Calculated properties

RhAl (space group Pm-3m), Si migration by the vacancy mechanism, on Al's site, paired with a vacancy of Al | PBEsol on r2SCAN geometries (remark: the same calculation in r2SCAN missed its lab check) | E_a for diffusion at constant c_v: 1.94 eV
orthorhombic Ni2Si (dinickel silicide) (space group No. 62), vacancy-mediated migration of Li, on Ni's site, paired with a vacancy of Ni, axes b < a < c | r2SCAN meta-GGA (remark: this method missed its lab check) | E_a for diffusion at constant c_v: 1.28 eV
trigonal Ta2C (tantalum hemicarbide) (space group No. 164), vacancy-mediated migration of Sc, on Ta's site, paired with a vacancy of Ta | r2SCAN meta-GGA (remark: this method missed its lab check) | E_a for diffusion at constant c_v: 3.22 eV
cubic AuAl2 (purple plague) (space group No. 225), vacancy-mediated migration of Bi, on Al's site, paired with a vacancy of Al | PBEsol on r2SCAN geometries (remark: the same calculation in r2SCAN missed its lab check; an upper bound) | E_a for diffusion at constant c_v: 0.34 eV